First-principles data

Nb$_6$Zn$_7$ (R-3m, rhombohedral), (0001)-oriented surface by RPBE (remark: on the Nb side of (0001), next to Nb and Zn) => DFT-RPBE energy of side-by-side CO dissociation products -2.08 eV
ScNi$_4$Sn (F-43m, cubic), (1 1 1)-oriented surface by RPBE (remark: on the Sn side of (111), C next to Ni and Sc, O to Ni, Sc and Sn) => DFT-RPBE energy of side-by-side CO dissociation products -0.47 eV